DFT results

Mg4S2SeTe in Amm2 was studied in PBEsol+D3(BJ), where its heat of formation equals -1.23 eV per atom.

Within DFT-LDA, Zr2BTe in P63/mmc is found to have a heat of formation of -0.89 eV per atom.

BaCa in P63/mmc was studied in r2SCAN meta-GGA, where its heat of formation equals 0.06 eV per atom.

Cr2FePd2 in Cmcm was studied in RPA@PBEsol (remark: doubtful: it includes the strain energy of another functional's geometry), where its heat of formation equals 0.06 eV per atom.

Within HSE06 hybrid DFT, TiTaC in P21/m is found to have a heat of formation of -0.77 eV per atom.

Within BEEF-vdW, InAlS3 in C2/m is found to have a heat of formation of -0.81 eV per atom.

ScTiRe4 in F-43m was studied in SOGGA, where its heat of formation equals -0.19 eV per atom.

Within r2SCAN meta-GGA, SrMg4AsP7 in P1 is found to have a heat of formation of -0.60 eV per atom.

nickel monogermanide (NiGe) in P4/nmm was studied in SevenNet-l3i5 (machine-learned potential), where its heat of formation equals -0.20 eV per atom.

V6CN5 in Amm2 was studied in HSE06 hybrid DFT, where its heat of formation equals -0.99 eV per atom.

KNa2SbSeS3 in Cm was studied in DFT (PBEsol), where its heat of formation equals -0.82 eV per atom.

Within MACE-MPA-0 (machine-learned potential), TaNi2Cu in P4/mmm is found to have a heat of formation of -0.13 eV per atom.

Ag2TiSeTe2 in Cmc21 was studied in HSE06 hybrid DFT, where its heat of formation equals -0.49 eV per atom.

Within PET-OMat-S (machine-learned potential), WVIr2 in P4/mmm is found to have a heat of formation of -0.39 eV per atom.

Within GAM, Pd6FeCoAg4 in I4/mmm (remark: not the ground state) is found to have a heat of formation of -0.07 eV per atom.

Sc2Te2Se in Cc was studied in PET-OMAD-S (machine-learned potential), where its heat of formation equals -1.33 eV per atom.

Within HSE06 hybrid DFT, Cd4TeO3 in P-43m (remark: doubtful: it includes the strain energy of another functional's geometry) is found to have a heat of formation of -0.74 eV per atom.

Within HSE06 hybrid DFT, BaZnSi3 in I-4m2 is found to have a heat of formation of -0.15 eV per atom.

CsRbCa2P2 in P4mm was studied in HSE06 hybrid DFT, where its heat of formation equals -0.85 eV per atom.

Within DFT (PBEsol), Al5P2Sb3 in Imm2 is found to have a heat of formation of -0.26 eV per atom.

Within SOGGA11, LiNi2AsP in Cmcm is found to have a heat of formation of -0.58 eV per atom.

Within DFT-LDA, trizirconium tetranitride (Zr3N4) in C2/m is found to have a heat of formation of -1.93 eV per atom.

Mg2Zn3Se5 in I4/mmm was studied in DFT-LDA (remark: doubtful: it includes the strain energy of another functional's geometry), where its heat of formation equals -0.73 eV per atom.

LiFeSn2O6 in R3 was studied in DFT (PBEsol) (remark: not the ground state), where its heat of formation equals -1.61 eV per atom.

CdBi2HfO6 in R3 was studied in SevenNet-0 (machine-learned potential), where its heat of formation equals -1.90 eV per atom.

Within SCAN+rVV10, PdC2 in Pa-3 is found to have a heat of formation of 1.08 eV per atom.

ScNbSn in P4/nmm was studied in rev-vdW-DF2, where its heat of formation equals -0.37 eV per atom.

Within DFT (PBEsol), SnSi4C5 in R3m is found to have a heat of formation of 0.04 eV per atom.

Pt3In in Cmmm was studied in BEEF-vdW, where its heat of formation equals -0.28 eV per atom.

Nb3Fe in Fm-3m was studied in MACE-MPA-0 (machine-learned potential), where its heat of formation equals 0.01 eV per atom.

Within BEEF-vdW, Hf3NbPd8 in Immm is found to have a heat of formation of -0.67 eV per atom.

Within DFT (PBEsol), K3TeO4Cl in P-43m is found to have a heat of formation of -1.56 eV per atom.